[r2SCAN+rVV10] bare NiSi(010), in the setting Pnma, whose b is the shortest axis, O atom (bonded to C, and to Si of the surface) of intact adsorbed EtCOOH, coverage 0.89 per nm² (remark: the thin slab distorts; the surface is metastable, as it has a lower form; at best metastable, as a reacted form is lower; a bond of the surface opens): bond length O-C = 1.39 Å, bond length O-Si (to the surface) = 1.69 Å, height above the adsorbate-free surface's top heavy atom = 1.5 Å
[optB88-vdW//rev-vdW-DF2] Mo(NH2)Cl5/β-Mo2N(001) (mixed Mo/N termination) (remark: the same calculation in rev-vdW-DF2 missed its lab check): formation energy (against Mo(s), HCl(g), NH3(g) and H2(g)) = -6.61 eV
[RPBE] Ag, substitutional Mn atom (Mn(Ag)) (remark: the same calculation in PBEsol missed its lab check): relaxation volume = -2.4 Å³, slope of the formation energy with tensile biaxial strain in the (111) plane = 13 meV/%, slope of the formation energy with tensile strain under uniaxial stress along [100] = 2 meV/%
[DD-r2SCAN] α-Al2O3, native Al interstitial (Al(i)), lowest-energy configuration for each charge state (remark: not checked against measurements): relaxation volume (charge +1, Fermi level at the valence band top) = 20.9 Å³, relaxation volume (charge +1, Fermi level at the conduction band bottom) = 29.0 Å³, slope of the formation energy with tensile biaxial strain in the (001) plane (charge +1, Fermi level at the valence band top) = -394 meV/%, slope of the formation energy with tensile strain under uniaxial stress along [100] (charge +1, Fermi level at the valence band top) = -139 meV/%
[scalar-relativistic LDA] isolated neutral Si–Os atom pair, lowest state found, E(AB) − E(A) − E(B) (remark: not checked against measurements; lacks spin-orbit coupling, which matters here): interaction energy (1.5 Å apart) = 6.075 eV, interaction energy (1.6 Å apart) = 1.153 eV, interaction energy (1.8 Å apart) = -4.186 eV, interaction energy (2 Å apart) = -5.930 eV
[HSE06 on r2SCAN geometries] amorphous InGaZnO4 (cooled at 3 K/ps), O atom (bonded to 1 In, 1 Ga and 1 Zn; 2.75 Å from the defect) at an O vacancy holding two H (charge 0; as two H on metals; the missing O was bonded to 2 In, 1 Ga and 1 Zn; nearest metals Ga at 1.7 Å, Zn at 2.0 Å, In at 2.2 Å, In at 2.6 Å and Zn at 3.3 Å) (remark: such values missed their lab check; a learned potential made the glass): quadrupole coupling C_Q of ¹⁷O = 5.75 MHz
[HSE06 ΔSCF on r2SCAN geometries] baddeleyite-type HfO2, Br incorporated on the O sublattice (Br(O)), charge +1, on the O site with 3 Hf at 2.04 to 2.14 Å, atom: O with 4 Hf at 2.02 to 2.27 Å, 4.4 Å from the defect (remark: such values missed their lab check): core-level O 1s binding-energy shift (relative to the same site in the perfect crystal) = 0.67 eV, core-level O 1s binding-energy shift (relative to the mean over O's sites in the perfect crystal) = 0.93 eV
[PBE0-D3(BJ)] gaseous SnF2(OH)2: dipole moment = 0.47 D, HOMO energy = -10.07 eV, theoretical HOMO-LUMO gap = 7.48 eV, zero-point energy = 79.7 kJ/mol, standard entropy at 298 K = 369 J/(mol K), harmonic wavenumber of the strongest infrared band = 3888 cm-1
[r²SCAN] HfO2 (Pbcn, SG 60) with bismuth at 6.25% of cation sites, charge neutrality being kept by oxygen vacancies at 1.56% of oxygen sites, cell and ions relaxed to zero stress, single Hf30Bi2O63 SQS cell (remark: not checked against measurements): energy relative to the polar Pca21 phase = 24.4 meV per formula unit
[r2SCAN on PBEsol geometries] rhombohedral CaSi2 (space group R-3m), Si lattice sites left vacant at random, Si-site fraction 9%, overall site fraction 6.1/100: density of states at the Fermi level = 0.27 states/(eV atom)
[dielectric-dependent range-separated hybrid r2SCAN] an adatom of Sn on free-standing monolayer 1T-SnS2: highest stable charge = 2 e, lowest stable charge = 0.00 e
[harmonic transition-state theory on RPBE//rev-vdW-DF2] SiO(ads) → O(ads) + Si(ads) on γ-TiAl(110) (Al-terminated) (remark: the saddle has no imaginary mode on a rigid slab): log10 of the forward rate constant in s⁻¹ (200 °C) = 12.7, log10 of the forward rate constant in s⁻¹ (300 °C) = 12.8, log10 of the forward rate constant in s⁻¹ (400 °C) = 12.8, log10 of the backward rate constant in s⁻¹ (300 °C, per site at unit coverages) = 7.4, log10 of the reaction probability per collision from the gas (300 °C) = 0.0
[r²SCAN] diamond-cubic Ge (space group Fd-3m), C on Ge's site next to interstitial F, at the measured lattice, charge -1, atom: C with 4 Ge at 2.08 to 2.13 Å and 1 F at 2.67 Å, part of the defect: Bader charge of C (ground state) = -1.14 e
[transition-state theory on rev-vdW-DF2//r2SCAN+rVV10] amorphous SiO2 with 4.1 OH per nm², reaction O-H* + Ta(NtBu)(NMe2)3 → O-Ta(NHtBu)(NMe2)3* (Ta(NtBu)(NMe2)3 = (tert-butylimido)tris(dimethylamido)tantalum), 1.45 nm² cell, gas at 10 Pa (remark: this method missed its lab check on sticking probabilities; no saddle was found; one patch of a glass that a learned potential made; the product can fall back, so it assumes a further step that takes 1 s; the reference surface relaxed to a lower form; the slab has a lower form): log10 of the net rate per site in s⁻¹, ignoring competing reactions (150 °C) = 4.1, log10 of the net rate per site in s⁻¹, ignoring competing reactions (250 °C) = 3.3, log10 of the net rate per site in s⁻¹, ignoring competing reactions (350 °C) = 0.1, log10 of the net rate per site in s⁻¹, ignoring competing reactions (450 °C) = -2.3
[ωB97M-V//PBE0-D3(BJ)] gas-phase reaction RuHF2 → RuF + HF (remark: not checked against measurements; the saddle lies below the separated products): activation enthalpy at 298 K (one step) = 142.6 kJ/mol, Gibbs energy of activation at 298 K and 1 bar (one step) = 141 kJ/mol, Gibbs energy of activation at 500 K and 1 bar (one step) = 140 kJ/mol, Gibbs energy of activation at 700 K and 1 bar (one step) = 140 kJ/mol
[rev-vdW-DF2] reaction MoH2(EtCp)2(g) + 9 CH3OH(g) → Mo(s) + 9 CO(g) + 14 CH4(g) (remark: this method missed its lab check, putting depositions too far uphill): electronic reaction energy = 0.23 eV, reaction free energy with each gas at 1 bar (200 °C) = -9.75 eV, reaction free energy with each gas at 1 bar (300 °C) = -11.56 eV, reaction free energy with each gas at 1 bar (400 °C) = -13.35 eV
[r2SCAN with HSE06 band edges] tetragonal BaTiO3 (space group P4mm), As on Ti's site (remark: the perfect host is probably unstable at 0 K; the host's gap is unsure; this method missed its lab check): transition level above valence band (+1/-1) = 2.53 eV, transition level below conduction band (+1/-1) = 0.78 eV
[r2SCAN+rVV10] F-doped silicon oxide (SiOF) with 7 at.% F (amorphous Si36F8O68 model), reaction Si-F + H2 → Si-H + HF of one molecule with one Si-F bond, scissile bond 1.59 Å, one site picked for a low-lying TS, Si reaction center bound to F (1.59 Å), O (1.61 Å), O (1.61 Å) and O (1.61 Å), departing F bound to 1 Si (remark: barely checked against measurements; the glass is a bond-switching model; probably about 0.2 eV too low, to judge by coupled cluster on molecules): transition-state energy (relative to the free gas and the empty glass) = 2.48 eV, activation barrier (from the molecule's lowest state beside the bond) = 2.59 eV
[B3LYP-D4/C-PCM with no outer waters] aqueous species CeCl(OH)(H2O)6²⁺, dodecahedral geometry, singlet state: highest harmonic wavenumber = 3826 cm-1
[HSE06 on r2SCAN geometries] amorphous In-Ga mixed oxide with a molar In-to-Ga ratio of 1:2, O atom (bonded to 2 In and 1 Ga at 1.79 to 2.14 Å), no defects, quench #2 (remark: such values missed their lab check; a learned potential made the glass): quadrupole coupling C_Q of ¹⁷O = 4.89 MHz
[harmonic transition-state theory on optB88-vdW//rev-vdW-DF2] H loss from SiHOH* to give SiOH* and H* on the Si-terminated (10-11) facet of hexagonal-phase MoSi2 (remark: the same calculation in rev-vdW-DF2 missed its lab check on barriers; the saddle has no imaginary mode on a rigid slab): log10 of the forward rate constant in s⁻¹ (200 °C) = 11.2, log10 of the forward rate constant in s⁻¹ (300 °C) = 11.7, log10 of the forward rate constant in s⁻¹ (400 °C) = 12.0, log10 of the backward rate constant in s⁻¹ (300 °C, per site at unit coverages) = 8.3
[ωB97M-V//ωB97X-D3(BJ)] the gas-phase dissociation MoCl3(OiPr)⁺ → MoCl3 + OiPr⁺ (rearranged) (remark: not checked against measurements): dissociation energy at 0 K = 0.92 eV
[HSE06 on r2SCAN geometries] amorphous In-Zn mixed oxide with a molar In-to-Zn ratio of 5:1, In atom (bonded to 5 O; to 6 O without the defect; 3.85 Å from the defect) at interstitial H (charge -1; as a hydroxyl; nearest metals Zn at 2.5 Å, In at 2.6 Å, In at 2.8 Å, In at 2.9 Å and In at 2.9 Å) (remark: such values missed their lab check, which had only other elements; a learned potential made the glass; it may ionize in a larger cell; metals trap two of the electrons, and in HSE06 such forms are almost never as stable as charge +1; includes a lasting rearrangement of the glass): quadrupole coupling C_Q of ¹¹⁵In = -139 MHz
[r²SCAN] amorphous In-Ga mixed oxide with a molar In-to-Ga ratio of 1:1, O atom (bonded to 3 In and 1 Ga; 3.22 Å from the defect) at interstitial H (charge -1; as a hydroxyl; nearest metals Ga at 2.4 Å, Ga at 2.5 Å, In at 2.7 Å, In at 2.7 Å and Ga at 2.7 Å) (remark: not checked against measurements; a learned potential made the glass; metals trap two of the electrons, and in HSE06 such forms are almost never as stable as charge +1; includes a lasting rearrangement of the glass; without the cell's charged background, about 0.2 eV higher per unit of positive charge; with the core hole its sign may differ): initial-state O 1s binding-energy shift (relative to its element's mean in the defect-free film) = 0.03 eV, initial-state O 1s binding-energy shift (relative to the same atom without the defect) = 0.05 eV
[r²SCAN] Cl impurity at a Σ19 [1-10](331) symmetric tilt GB in fcc Cu, areal solute density 1/1.11 nm⁻² (remark: only its sign was checked against measurements): Rice-Wang change in the work of separation per solute atom (negative if embrittling) (solute at its most stable site on either fracture surface) = -3.08 eV, change in the work of separation per area (solute at its most stable site on either fracture surface) = -0.44 J/m²
[r2SCAN-D4//ωB97X-D3(BJ)] gaseous CoH⁻, quartet, anion of: cobalt monohydride (remark: the doublet is spin-contaminated, so the true gap may differ much; a ground state's spin is unsure): electronic energy of the doublet relative to the quartet = 0.27 eV
[DD-RSH-CAM] c-BN, H incorporated on the N sublattice (H(N)): zero phonon line (hole capture at charge +1) = 3.66 eV, relaxation energy (hole capture at charge +1) = 0.98 eV, mean phonon energy (hole capture at charge +1) = 170 meV, lower bound on the Huang Rhys factor (hole capture at charge +1) = 5.7, classical barrier to nonradiative capture (hole capture at charge +1) = 1.84 eV, emission peak if radiative (hole capture at charge +1) = 2.68 eV
[rev-vdW-DF2//r2SCAN+rVV10] Si0.5Ge0.5(100)-(2×1), with one H on each dimer atom, etch step (*Ge)2(*GeH)Si(OH) + H2O(g) → (*Ge)(*GeH)Si(OH)2 + *GeH (H2O breaking the Si-Ge back bond), at the Si that starts bonded to O at 1.66, Ge at 2.39, Ge at 2.39 and Ge at 2.46 Å, whose 2.39 Å bond breaks, 1.22 nm² cell (remark: r2SCAN+rVV10 missed its lab check on barriers; one random arrangement of the alloy): activation barrier (from the adsorbed state) = 1.37 eV, transition-state energy (relative to the separated reactants) = 0.88 eV, reverse barrier = 1.17 eV
[B2GP-PLYP-D3(BJ)//ωB97X-D3(BJ)] gas-phase dissociation RuCp(SiH3)(CO) → RuCp(SiH3) + CO (remark: not checked against measurements): bond dissociation energy at 0 K = 3.21 eV
[r2SCAN-D4//ωB97X-D3(BJ)] gas-phase dissociation MoCl4(OMe) → MoCl3(OMe) + Cl (remark: not checked against measurements): bond dissociation energy at 0 K = 2.61 eV
[rev-vdW-DF2//r2SCAN+rVV10] clean (0001) facet of Co, reaction [C5H14NSi]* + HfCl4 → Cl* + [C5H14NSi]HfCl3* at a full inhibitor layer of (dimethylamino)trimethylsilane (bound by SiMe3(NMe2) → SiC5H14N* + ½ H2; 2.0 per nm²), cell footprint 1.47 nm² (remark: not checked against measurements; the top may be a constrained point on the way into the layer): transition-state energy (relative to the separated reactants) = -0.39 eV
[rev-vdW-DF2] the reaction CuCl* → Cu* + Cl* on Al-terminated θ-CuAl2(001) precovered with 4.1 CH3 per nm², 1.46 nm² cell (remark: this method missed its lab check on clean surfaces' barriers; the surface itself rearranges; an adsorbed atom has sunk below the surface; no saddle, as the path falls straight to the products): energy of the proposed path's top above the separately adsorbed products = 0.61 eV